Calculated properties

When Ti2FeH2 [I4/mmm] is calculated with LDA, the mean atomic volume is 8.9 Å3/atom. When GaAlIn2SbAs3 [Pmm2] is calculated with r²SCAN (remark: without LO-TO splitting), the top zone-centre optical mode is 333 cm^-1.